First-principles data

## a single Y adatom on W(100)
RPBE results
remark: the same calculation in r2SCAN+rVV10 missed its lab check on metal adatoms
adsorption energy from the free atom (negative if bound): -4.761 eV

## zircon-type HfSiO4, O-site N, net spin 1 μB at charge +2 and 0 μB at charge +1, in a metastable form at charge +2
DD-r²SCAN results
remark: one charge is never the lowest (negative U); the same atoms are lower as another defect; the spin is unsure
transition level above valence band (+2/+1): 1.74 eV
transition level below conduction band (+2/+1): 6.85 eV

## α-Al2O3 (space group R-3c), complex of Al-site Ga and H in an interstitial position, net spin 0 μB at charge +1 and 1 μB at charge 0, in a metastable form at charge +1
HSE06 + one-dimensional multiphonon theory results
remark: one charge is never the lowest (negative U); the carrier changes its orbital on the way; one vibration describes it poorly; from an extrapolated curve; other routes probably dominate; such values missed their lab check badly, and real capture can be far faster
direct multiphonon capture cross-section at 300 K (electron capture at charge +1): 4.8e-19 cm²
direct multiphonon capture cross-section at 150 K (electron capture at charge +1): 8.3e-19 cm²
direct multiphonon capture cross-section at 450 K (electron capture at charge +1): 6.3e-19 cm²
direct multiphonon capture coefficient at 300 K (electron capture at charge +1): 9.1e-12 cm³/s
activation energy of the capture cross-section near 300 K (electron capture at charge +1): 0.00 eV

## a free-standing (111) film of 6 cation layers cut from polar orthorhombic (Pca21) Hf0.5Zr0.5O2, polar axis c, Hf and Zr in alternate planes, with 1 × (OH⁻ added on the positive face and H⁺ added on the negative face), doped with 1 La for Hf and 1 interstitial H per 45 Å² cell, dopants in the outermost cation layer at the polarization's negative face
r²SCAN+rVV10 results
remark: not checked against measurements
solution energy (taking up hexagonal La2O3 and H2O and giving off monoclinic HfO2): -1.921 eV per La